Computed values

Mg₂Hg₂S₃Se (space group Cmm2) by GAM => effective mass of electrons 0.16 m_0
Mn₆GaGe (space group P4/mmm), +2% biaxial strain in the (100) plane, other dimensions held by r2SCAN => average distance from each atom to its closest neighbor 2.670 Å, distance from germanium to the closest atom in its first coordination shell 2.689 Å, longest Ge bond length in the first coordination shell 2.720 Å
La₂NiCu (space group P2₁/m) by PBEsol => mean density of states in a window of roughly ±0.2 eV centred on EF 0.965 states/eV per atom
Ag₂CuSn (space group P3m1) by PBEsol => mean density of states in a window of roughly ±0.2 eV centred on EF 0.345 states/eV per atom
Hf4Ge3Sn (space group Cmm2) by TASK => reflectivity at 589 nm 46.52 %, RI at 589 nm 3.210, extinction coefficient at 589 nm 2.507, RI at 193 nm 1.816, extinction coefficient at 193 nm 2.524
Fe₅Ni₆Al (space group Immm), +1.5% uniaxial strain along [001], other dimensions held by PBEsol => magnetization M 1.31 μB per atom
InAlS₂ (space group Ima2) by HSE06 => calculated VBM–CBM gap 1.58 eV
Sr₂Ag₂MgO₂Se₂ (space group I4/mmm) by PBEsol => harmonic average of the effective mass of holes over crystal directions 0.389 m_0, G_VRH 43.16 GPa, aggregate Young's modulus Y (VRH) 108.5 GPa, second-order elastic constant C11 145.7 GPa, second-order elastic constant C12 65.20 GPa
MnAl₄ (space group I4/m) by PBEsol => cell length a 6.227 Å, c lattice constant 3.646 Å, calculated density 3.826 g/cm^3, average distance from each atom to its closest neighbor 2.633 Å [experimental value: MnAl4 (phase not stated): density 3.624 g/cm³ (X-ray)]
UIr₃B₂ (space group P6/mmm), +0.5% uniaxial strain along [0001] by PBEsol => average transverse strain -0.173 %
ZnCoS₂ (space group P4̄m2), on the lattice of ZnCoSe2 by LDA => maximum site-projected spin moment 1.275 μ_B
Be₃SeTe₂ (space group Cc) by HSE06 => calculated VBM–CBM gap 2.82 eV